First-principles data

Ba3SSe2 (P-3m1) by DFT-LDA (remark: without LO-TO splitting) -> highest zone-center phonon frequency 209 cm⁻¹
barium monosulfide (P6₃/mmc), shear strain of +2.25% between the [0001] and [112̄0] directions by SCAN0 -> theoretical smallest direct gap 4.024 eV [lab value: unstrained BaS (NaCl type, Fm-3m): smallest direct gap 3.94 eV (single crystal, 2 K, direct gap at X point)]
Pd₂Co₃In₃ (P6̄2m) by MACE-MPA-0 (machine-learned potential) (remark: without LO-TO splitting) -> highest zone-center phonon frequency 268 cm⁻¹
CoPt₅Si₃ (I4̄m2) by DFT (r2SCAN) -> lowest optical phonon at the zone centre (negative if imaginary) 74.11 cm⁻¹